Computed values

- U3ReO12 (space group Im-3m): HSE (remark: doubtful: it includes the strain energy of another functional's geometry) alloy formation enthalpy from the Pm-3m parent compounds UO3 and ReO3 95.83 meV/atom